Calculations on Na2Li4AcScP4 (C2/m) with HSE06 yield a calculated bandgap energy of 1.16 eV.
With HISS, we obtain for Cu$_{4}$Fe$_{2}$GeS$_{8}$Si (Pm) a V/N of 18.7 A^3/atom.